Computed values

At the DFT (PBEsol) level, Zr₄S₄SeTe₃ (No. 160) shows a calculated density of 5.029 g/cm^3, a mean nearest-neighbour (NN) spacing of 2.638 Å, a cell length a of 7.601 Å, a c of 18.90 Å and a d_avg (Zr site to first-shell neighbours) of 2.668 Å.